{"compound": "intermetallic WMoRu6", "space_group": "No. 187", "system": "+2% biaxial strain parallel to (0001)", "method": "GGA-PBE", "DOS near EF (about ±0.2 eV) [states/eV per atom]": 1.049}
{"compound": "zirconium platinum silicide (ZrPtSi2)", "space_group": "No. 31", "method": "rVV10", "DOS near EF (about ±0.2 eV) [states/eV per atom]": 0.297}
{"compound": "Ti2IrPdSi4", "space_group": "Pm", "system": "-1.5% uniaxial strain along [010]", "method": "r2SCAN meta-GGA", "DOS near EF (about ±0.2 eV) [states/eV per atom]": 0.504, "E(ε) − E(0) [meV atom⁻¹]": 1.203, "uniaxial stress σ (positive in tension) [GPa]": -1.672}
{"compound": "platinum iridium silicide (PtIrSi2)", "space_group": "No. 31", "system": "+1% biaxial strain parallel to (001)", "method": "DFT-LDA", "DOS near EF (about ±0.2 eV) [states/eV per atom]": 0.132, "E(ε) − E(0) [meV atom⁻¹]": 3.356, "mean biaxial stress (tension positive) [GPa]": 3.747}
{"compound": "tantalum molybdenum nitride (TaMoN2)", "space_group": "No. 123", "method": "SCAN", "remark": "doubtful", "DOS near EF (about ±0.2 eV) [states/eV per atom]": 0.505, "average vF [10⁵ m/s]": 6.314}
{"compound": "intermetallic VW2", "space_group": "No. 69", "system": "+1.6% biaxial (001) strain at constant perpendicular cell length", "method": "GGA-PBEsol", "DOS near EF (about ±0.2 eV) [states/eV per atom]": 0.570, "average vF [10⁵ m/s]": 6.035, "E(ε) − E(0) [meV atom⁻¹]": 14.93, "mean biaxial stress (tension positive) [GPa]": 9.621}
{"compound": "alpha-W", "method": "BLYP", "DOS near EF (about ±0.2 eV) [states/eV per atom]": 0.497, "average vF [10⁵ m/s]": 7.933}
{"compound": "GeSe2", "space_group": "P63/mmc", "method": "DFT-LDA", "DOS near EF (about ±0.2 eV) [states/eV per atom]": 0.527}
{"compound": "intermetallic RhCo", "space_group": "No. 221", "method": "WC", "DOS near EF (about ±0.2 eV) [states/eV per atom]": 1.578, "average vF [10⁵ m/s]": 2.852, "spin polarization near the Fermi level [%]": -67.93, "largest local spin magnetic moment μ_spin [μ_B]": 2.030}
{"compound": "intermetallic FePtNi", "space_group": "No. 44", "method": "LAK", "DOS near EF (about ±0.2 eV) [states/eV per atom]": 0.572, "average vF [10⁵ m/s]": 4.446, "spin polarization near the Fermi level [%]": -53.57, "largest local spin magnetic moment μ_spin [μ_B]": 3.294}
{"compound": "cobalt nickel vanadium germanide (Co2Ni2VGe)", "space_group": "No. 156", "system": "under 5 GPa", "method": "GGA-PBE", "DOS near EF (about ±0.2 eV) [states/eV per atom]": 0.974}
{"compound": "tin lead germanide (SnPbGe2)", "space_group": "No. 115", "system": "uniaxial ε_[100] = +1.5%, ε⊥ = 0", "method": "GGA-PBE", "DOS near EF (about ±0.2 eV) [states/eV per atom]": 0.140, "E(ε) − E(0) [meV atom⁻¹]": 1.367, "uniaxial stress σ (positive in tension) [GPa]": 1.068}
{"compound": "Ti2PdAu", "space_group": "Pmm2", "system": "+1.5% uniaxial strain along [001]", "method": "GGA-PBEsol", "DOS near EF (about ±0.2 eV) [states/eV per atom]": 1.124, "average vF [10⁵ m/s]": 2.644, "E(ε) − E(0) [meV atom⁻¹]": 2.235, "uniaxial stress σ (positive in tension) [GPa]": 3.022}
{"compound": "In2Te2S", "space_group": "No. 160", "method": "rev-vdW-DF2", "DOS near EF (about ±0.2 eV) [states/eV per atom]": 0.327}
{"compound": "scandium ruthenium copper carbide (Sc2Ru3Cu3C2)", "space_group": "No. 47", "method": "revPBE", "DOS near EF (about ±0.2 eV) [states/eV per atom]": 0.418}
{"compound": "manganese iron oxide (Mn2FeO3)", "space_group": "No. 164", "method": "GGA-PBEsol", "DOS near EF (about ±0.2 eV) [states/eV per atom]": 0.672, "spin polarization near the Fermi level [%]": 7.38, "largest local spin magnetic moment μ_spin [μ_B]": 4.121}
{"compound": "Rb2CdSnIBr5", "space_group": "No. 47", "method": "r2SCAN meta-GGA", "DOS near EF (about ±0.2 eV) [states/eV per atom]": 0.020}
{"compound": "Cs2ZrPAs", "space_group": "Immm", "method": "GGA-PBEsol", "remark": "doubtful: it relaxed to a cell whose proportions differ from the given one's by over 8%", "DOS near EF (about ±0.2 eV) [states/eV per atom]": 1.144}
{"compound": "hafnium zirconium titanium nitride (HfZr2TiN4)", "space_group": "No. 25", "system": "-1% [100] uniaxial strain", "method": "GGA-PBEsol", "DOS near EF (about ±0.2 eV) [states/eV per atom]": 0.290}
{"compound": "molybdenum tin telluride (MoSnTe4)", "space_group": "No. 156", "method": "rev-vdW-DF2", "DOS near EF (about ±0.2 eV) [states/eV per atom]": 0.697}
{"compound": "intermetallic Mn2CoNi", "space_group": "No. 123", "method": "GGA-PBE", "DOS near EF (about ±0.2 eV) [states/eV per atom]": 0.713, "spin polarization near the Fermi level [%]": 46.84, "largest local spin magnetic moment μ_spin [μ_B]": 3.457}
{"compound": "intermetallic Ni3Fe", "space_group": "No. 166", "system": "+1% biaxial strain parallel to (11-20)", "method": "r2SCAN meta-GGA", "DOS near EF (about ±0.2 eV) [states/eV per atom]": 0.913, "average vF [10⁵ m/s]": 3.518, "spin polarization near the Fermi level [%]": -69.78, "largest local spin magnetic moment μ_spin [μ_B]": 2.818, "experiment": "unstrained Fe0.25Ni0.75 (Pm-3m): ordered moment 3.1 μB (single crystal, for Fe, 300 K, atomically ordered, neutron scattering)"}
{"compound": "rutile MoO2", "system": "optimized at 5 GPa from an initial P-421m cell", "method": "r2SCAN meta-GGA", "DOS near EF (about ±0.2 eV) [states/eV per atom]": 0.198, "spin polarization near the Fermi level [%]": 100, "largest local spin magnetic moment μ_spin [μ_B]": 1.899}
{"compound": "millerite-type NiSe", "method": "DFT-LDA", "DOS near EF (about ±0.2 eV) [states/eV per atom]": 0.555}
{"compound": "rock-salt ScSe", "space_group": "Fm-3m", "system": "+1.6% uniaxial strain along [111]", "method": "GGA-PBEsol", "DOS near EF (about ±0.2 eV) [states/eV per atom]": 0.590, "average vF [10⁵ m/s]": 6.635, "E(ε) − E(0) [meV atom⁻¹]": 1.077, "uniaxial stress σ (positive in tension) [GPa]": 1.083}
{"compound": "Pt4GeSi3", "space_group": "No. 6", "system": "+1% biaxial (010) strain at constant perpendicular cell length", "method": "PBE+rVV10L", "DOS near EF (about ±0.2 eV) [states/eV per atom]": 0.240}
{"compound": "TiMoGe2", "space_group": "P-6m2", "system": "+0.8% biaxial strain in the (0001) plane", "method": "rSCAN", "DOS near EF (about ±0.2 eV) [states/eV per atom]": 0.603, "average vF [10⁵ m/s]": 3.742}
{"compound": "niobium tungsten chromium nitride (Nb2WCrN2)", "space_group": "No. 99", "method": "r2SCAN meta-GGA", "DOS near EF (about ±0.2 eV) [states/eV per atom]": 0.312}
{"compound": "ScGeGaTe4", "system": "two-dimensional crystal", "method": "DFT-LDA", "DOS near EF (about ±0.2 eV) [states/eV per atom]": 0.356}
{"compound": "intermetallic Ti2CuAl", "space_group": "No. 123", "system": "[001], [110] shear strain component = +5.4%", "method": "r2SCAN meta-GGA", "DOS near EF (about ±0.2 eV) [states/eV per atom]": 0.933, "E(ε) − E(0) [meV atom⁻¹]": 13.88, "shear stress [GPa]": 5.340}
{"compound": "intermetallic Ni4AgCuSn2", "space_group": "No. 166", "method": "r2SCAN meta-GGA", "DOS near EF (about ±0.2 eV) [states/eV per atom]": 0.502}
{"compound": "In", "space_group": "Fm-3m", "method": "DFT-LDA", "DOS near EF (about ±0.2 eV) [states/eV per atom]": 0.457, "average vF [10⁵ m/s]": 14.61, "single-crystal elastic constant C11 [GPa]": 47.35, "single-crystal elastic constant C12 [GPa]": 48.97, "single-crystal elastic constant C44 [GPa]": 9.70}